Simulation summary

Compound & Symmetry & Method & Bulk modulus B$_0$ [GPa] \\
\hline
VAsO4 & P21/c & r2SCAN+U & 79 \\